Task: estimate the r²SCAN with HSE06 band edges result for a fluorine atom occupying an oxygen lattice site (FO) in Bi6MgO16S2 (space group C2, No. 5) (site 2b at 0 0.28 0.5).
Answer: number of unpaired electrons (q = +1) 0.00, number of unpaired electrons (q = 0) 1 and number of unpaired electrons (q = -1) 0.00

Task: estimate the r²SCAN+rVV10 with HSE06 band edges result for an iodine self-interstitial (I_i) in I5Rb3Tl2 (space group C2/m, No. 12).
Answer: number of unpaired electrons (q = +1) 0.00, number of unpaired electrons (q = 0) 1 and number of unpaired electrons (q = -1) 0.00

Task: estimate the r²SCAN with HSE06 band edges result for Cu on Mg's site in Li2Mg2(SO4)3 (space group Pbcn).
Answer: number of unpaired electrons (q = +1) 2, number of unpaired electrons (q = 0) 1, number of unpaired electrons (q = -1) 0.00, number of unpaired electrons (q = -2) 1 and number of unpaired electrons (q = -3) 0.00

Q: What does r²SCAN with HSE06 band edges give for interstitial Cu in Y2(CN2)3 (space group R-3c) (remark: further charges may be stable)?
A: The number of unpaired electrons (q = +2) is 1, the number of unpaired electrons (q = +1) is 0.00 and the number of unpaired electrons (q = -1) is 0.00.

Task: estimate the r²SCAN with HSE06 band edges result for a vacant silicon site (VSi) in 10H-CSi (space group P3m1, No. 156) (site 1b at 1/3 2/3 0.1).
Answer: number of unpaired electrons (q = +2) 0.00, number of unpaired electrons (q = +1) 1, number of unpaired electrons (q = 0) 0.00, number of unpaired electrons (q = -1) 3 and number of unpaired electrons (q = -2) 2

Q: What does r²SCAN with HSE06 band edges give for antisite sulfur on the zinc sublattice (SZn) in ordered Hg0.5Zn0.5S (space group P-4m2, No. 115)?
A: The number of unpaired electrons (q = +2) is 0.00, the number of unpaired electrons (q = +1) is 1, the number of unpaired electrons (q = 0) is 0.00, the number of unpaired electrons (q = -1) is 1 and the number of unpaired electrons (q = -2) is 0.00.

Q: What does r²SCAN with HSE06 band edges give for an aluminum atom occupying a magnesium lattice site (AlMg) in LiNbO3-type MgO3Ti (remark: further charges may be stable)?
A: The number of unpaired electrons (q = +1) is 0.00 and the number of unpaired electrons (q = 0) is 1.

Q: What does r²SCAN+rVV10 with HSE06 band edges give for a fluorine atom occupying a sulfur lattice site (FS) in AsInS3 (space group Pnma, No. 62) (site 4c at 0.0 0.25 0.88) (remark: further charges may be stable)?
A: The number of unpaired electrons (q = +1) is 0.00 and the number of unpaired electrons (q = 0) is 1.

Q: What does r²SCAN+rVV10 with HSE06 band edges give for N on Se's site in Mg2Cd2Te3Se (space group C2) (remark: further charges may be stable)?
A: The number of unpaired electrons (q = 0) is 1 and the number of unpaired electrons (q = -1) is 0.00.

Task: estimate the r²SCAN+rVV10 with HSE06 band edges result for a vacant indium site (VIn) in AgIn2SbTe2 (space group Cmc21, No. 36) (remark: further charges may be stable).
Answer: number of unpaired electrons (q = -1) 0.00 and number of unpaired electrons (q = -2) 1

Task: estimate the r²SCAN+rVV10 with HSE06 band edges result for N on Te's site in KNaTe (space group Pnma).
Answer: number of unpaired electrons (q = +2) 1, number of unpaired electrons (q = +1) 0.00, number of unpaired electrons (q = 0) 1 and number of unpaired electrons (q = -1) 0.00

Q: What does r²SCAN+rVV10 with HSE06 band edges give for Cr on Zn's site in CdZn3Se4 (space group Amm2) (site 4e at 0.5 0.25 0.25)?
A: The number of unpaired electrons (q = +1) is 3, the number of unpaired electrons (q = 0) is 4 and the number of unpaired electrons (q = -1) is 5.